DFT results

r2SCAN gives the S_{N} defect in Y6In2NO in Fm-3m, No. 225 (14.3% S) a N(E) within ~0.4 eV of EF of 0.483 states/eV per atom.

PBEsol predicts that Ir substituting for Co (site 2 of 3) in Ti2Co3Ni4Al5 in P4mm (8.33% Ir) has a N(E) within ~0.4 eV of EF of 0.706 states/eV per atom.

PBEsol predicts that the neutral V_{Mo} defect in Mo-Cr-Ir compound MoCr4Ir in F-43m, No. 216 (24-atom cell) has a N(E) within ~0.4 eV of EF of 1.036 states/eV per atom.

HSE06 gives the neutral V_{Zr} defect in Mg-Zr-Ir compound Mg3ZrIr4 in Im-3m, No. 229 (32-atom cell) (remark: doubtful: the average over energy may be far from the value at the Fermi level itself, and can even change the other way) a N(E) within ~0.4 eV of EF of 0.327 states/eV per atom.

r2SCAN predicts that the Fe_{Ni} defect in Zr-Ni-Bi compound ZrNiBi in F-43m, No. 216 (1 in 8) has a N(E) within ~0.4 eV of EF of 0.555 states/eV per atom.

mBEEF predicts that the Ru_{Al} defect in CsCl-type rhodium aluminide (6.25% Ru) has a N(E) within ~0.4 eV of EF of 0.408 states/eV per atom and a spin polarisation of the electronic states near the Fermi level of -1.57 %.

r2SCAN predicts that the neutral V_{Ca} defect (13-fold site) in Ca9Bi3N2 (calcium bismuth nitride) in P-3m1, No. 164 (28-atom cell) (remark: doubtful: the average over energy may be far from the value at the Fermi level itself, and can even change the other way) has a N(E) within ~0.4 eV of EF of 0.128 states/eV per atom.

LDA gives the neutral V_{Sb} defect (site 2 of 2) in La5PSb4 in I4/mmm, No. 139 (30-atom cell) a N(E) within ~0.4 eV of EF of 0.317 states/eV per atom.

WC gives La2Co5B4 (lanthanum cobalt boride) in Fmmm, No. 69 a N(E) within ~0.4 eV of EF of 0.492 states/eV per atom.

PBEsol gives the neutral V_{Pu} defect in C15 PuIr2 (24-atom cell) a N(E) within ~0.4 eV of EF of 2.058 states/eV per atom, a spin polarisation of the electronic states near the Fermi level of 73.30 %, a total spin moment ms of the cell of 31.67 μ_B and a largest local spin magnetic moment μ_spin of 4.684 μ_B.

rVV10 gives NbW3S5Te3 in P3m1 a N(E) within ~0.4 eV of EF of 0.309 states/eV per atom.

r2SCAN predicts that the neutral V_{O} defect (4-fold site) in Ni3O4 (nickel oxide) in Cmmm, No. 65 (28-atom cell) has a N(E) within ~0.4 eV of EF of 0.162 states/eV per atom, a spin polarisation of the electronic states near the Fermi level of 78.55 %, a total spin moment ms of the cell of 16 μ_B and a largest local spin magnetic moment μ_spin of 1.618 μ_B.

PBEsol predicts that the Ge_{Si} defect (site 1 of 2) in MgRh2Zn3Si2 (magnesium rhodium zinc silicide) in P3m1, No. 156 (1 in 8) has a N(E) within ~0.4 eV of EF of 0.209 states/eV per atom.

optB88-vdW gives a neutral B interstitial in Pd3Cu13 in Amm2 (32-atom cell) a N(E) within ~0.4 eV of EF of 0.284 states/eV per atom.

HISS predicts that HfNbCS in P-6m2 has a N(E) within ~0.4 eV of EF of 0.264 states/eV per atom.

HSE03 gives the neutral V_{Ge} defect in Ti3GeN2 in P63/mmc, No. 194 (48-atom cell) a N(E) within ~0.4 eV of EF of 0.402 states/eV per atom.